DFT results

At the PET-MAD-S 1.6 (machine-learned potential) level, the point defect Al_Sn (site 1 of 3) in GeO8Sn3 in Pmmm (1 in every 6 substituted) shows a substitution energy of -1.25 eV.
At the PET-OMat-S+D3(BJ) (machine-learned potential) level, the point defect V_Te[0] (site 1 of 2) in In4SSeTe2 in P3m1 (32-atom supercell, elemental reference states) shows a defect formation enthalpy ΔH_f of 1.76 eV.
At the LDA level, the point defect Sc_W in Se4VW in P-6m2 (1 in every 4 substituted) shows an electronic DOS in a window of about ±0.4 eV centered on the Fermi energy of 0.591 states/eV per atom, a spin polarization around the Fermi energy of -7.97 %, a M_tot per cell of 3.101 μ_B and a largest on-site spin moment of 0.714 μ_B.
According to PBE, PbGe in F-43m has an electronic DOS in a window of about ±0.4 eV centered on the Fermi energy of 0.196 states/eV per atom and a highest Γ-point phonon frequency of the simulation cell of 173.9 cm-1.
At the PBEsol level, the point defect Pb_Ga in Al2GaGeSr2 in Pmm2 (1 in every 4 substituted) shows an electronic DOS in a window of about ±0.4 eV centered on the Fermi energy of 0.380 states/eV per atom.
At the r2SCAN level, the (11-20) face of AlLa2O6Sc in R-3 (11.1 Å thin film) shows an ionization potential (IP) of 6.18 eV.
According to PBEsol, the (0001) face of rhombohedral Bi (3.8 Å thin film) has a CBM depth below vacuum of 4.23 eV.
According to PBEsol, the (0001) face of hcp Pb (8.8 Å thin film) has an electronic DOS in a window of about ±0.2 eV centered on the Fermi energy of 0.954 states/eV per atom.